Computed values

crystal  symmetry  functional  remark  energy of mixing from Hf5Sb4 and Ta5Sb4 in the I4/m structure [meV/atom]
Hf2Ta3Sb4  Cm  HSE06  doubtful: it includes the strain energy of another functional's geometry  49.79
HfTa4Sb4  I4/m  MS1  doubtful: it includes the strain energy of another functional's geometry  41.98